C<sub>7</sub>H<sub>7</sub>LiO<sub>4</sub> (P2<sub>1</sub>/c, #14), N incorporated on the O sublattice (N<sub>O</sub>), site 4e at 0.24 0.05 0.25 by HSE06 => trap level E<sub>t</sub> − E<sub>v</sub> (0/1+) 0.58 eV, trap depth E<sub>c</sub> − E<sub>t</sub> (0/1+) 3.69 eV, trap level E<sub>t</sub> − E<sub>v</sub> (1−/0) 2.16 eV, trap depth E<sub>c</sub> − E<sub>t</sub> (1−/0) 2.11 eV